Computed values

Crystal, Space group, System, Functional, Remark, Result
"hydroxylated α-cristobalite SiO2(101) (single silanols, 4.9 OH/nm²)", -, "Si atom (in C5H14OSbSiTe; bonded to 3 C and Te) of the adsorbed product of the step O-Sb(OEt)2* + Te(SiMe3)2 → O-Sb(OEt)(Te(SiMe3))* + SiMe3(OEt) (earlier: Sb(OEt)3 binds at O-H and loses OEt as EtOH), coverage 0.61 per nm²", HSE06 ΔSCF on r2SCAN+rVV10 geometries, "not checked against measurements; the product may have lower forms; less sure, as electrons probably drifted into a level that the hole pulls down", core-level Si 2p3/2 binding-energy shift (relative to Si bonded to 3 C and Te in gaseous Te(SiMe3)2) 0.08 eV
CuAu-I ordered InGaAs2, #115, "complex of a silicon-for-gallium substitution and a vacancy on the indium sublattice, In and Ga in alternate (001) planes (the real alloy is mostly random), charge 0, C1 symmetry, local vibrational mode: the 3rd highest of 3", PBEsol at r2SCAN's lattice, -, harmonic wavenumber for a supercell of 64 lattice sites with single-k-point sampling 325 cm-1